Computed values

* W self-diffusion along the Σ11 (113)[1-10] symmetric tilt grain boundary in bcc W: DFT (r2SCAN) (remark: this method missed its lab check) energy of formation of a W vacancy 1.82 eV, formation energy E_f of the W self-interstitial defect 1.58 eV
* gas-phase silylation MoCp(CO)2(NO) + SiH4 → Mo(SiH3)(CO)2(NO) + CpH: PW6B95-D3(BJ)//ωB97X-D3(BJ) (remark: not checked against measurements) enthalpy change from reactants to products at 298 K 265.4 kJ mol⁻¹
* O_i in a-InGaZnO4 (quench rate 270 K/ps), at a site where it rests at charge 0 as a peroxide ion, with O bonded to Zn at 1.91 Å, Ga at 2.05 Å, and O bonded to Ga at 1.98 Å, Zn at 1.99 Å: HSE06 (relaxed in HSE06) (remark: a learned potential made the glass; not checked against measurements, and a related check on crystals missed; the RPA puts such levels lower in energy; one site in one model) trap depth Ec − Et (2-/0) 1.14 eV
* Si(100)-(2×1) surface with all dimers doubly occupied by Cl (one per dimer atom), one impact of a neutral 25 eV Ar atom, incident along the normal, aimed at a point 0.1 Å from the middle of the widest gap between the top atoms, on a line that passes 1.90 Å from Si 1.2 Å below the top and 0.15 Å from Si 2.5 Å below the top, slab at 0 K, depths below the host's highest atom, negative above it: r2SCAN molecular dynamics (remark: one trajectory, not a mean) distance between the projectile and the closest atom at time 37.3 fs 2.75 Å, distance between the projectile and the closest atom at time 43.4 fs 2.37 Å, distance between the projectile and the closest atom at time 56.9 fs 1.61 Å, distance between the projectile and the closest atom at time 102.7 fs 2.87 Å, distance between the projectile and the closest atom at time 268.3 fs 2.62 Å, distance between the projectile and the closest atom at time 388 fs 3.10 Å
* H at the Σ3 (111)[1-10] STGB in bcc Mo, solute coverage of 1.45 nm⁻²: DFT (r2SCAN) (remark: this method missed its lab check) segregation energy at the most stable site, relative to the most stable site in bulk Mo (negative = bound) -0.94 eV
* a-InGaZnO (In:Ga:Zn = 5:1:3), In atom (bonded to 5 O and 1 H; to 6 O without the defect; 2.30 Å from the defect) at an O vacancy holding one H (charge +1; as H on metal; the missing O was bonded to 2 In, 1 Ga and 1 Zn; nearest metals Ga at 2.0 Å, In at 2.3 Å, In at 2.5 Å, Zn at 2.5 Å and In at 3.4 Å): LAK on r2SCAN geometries (remark: such values missed their lab check, which had only other elements; a learned potential made the glass; the sign means little, as η is near 1) ¹¹⁵In NQCC (C_Q) -201 MHz
* bare Cu(111), inhibitor layer of hexanethiol (bound by HexSH → C6H13S* + ½ H2), 1.48 nm² cell: rev-vdW-DF2//r2SCAN+rVV10 (remark: r2SCAN+rVV10 missed its lab check on layers' densities and losses) ΔE per molecule added, θ = 0 → 0.7 nm⁻² -1.42 eV, ΔE per molecule added, θ = 0.7 → 1.3 nm⁻² -1.49 eV, ΔE per molecule added, θ = 1.3 → 2 nm⁻² -1.59 eV, ΔE per molecule added, θ = 2 → 2.7 nm⁻² -1.40 eV, ΔE per molecule added, θ = 2.7 → 3.4 nm⁻² -1.51 eV, ΔE per molecule added, θ = 3.4 → 4 nm⁻² -1.51 eV
* 2×1-reconstructed (100) face of germanium with one hydrogen atom chemisorbed on every dimer atom, gain peak (mostly the rock of CH3 bonded to N) in the infrared difference spectrum (after less before, reacting groups only, field normal to the surface, 20 cm-1 line width) of the step Ge-H* + Hf(NEtMe)4 → Ge-Hf(NEtMe)3* + HNEtMe, A_cell = 1.3 nm²: r2SCAN+rVV10 (remark: the product may have lower forms) ν̃_harm 1266 cm^-1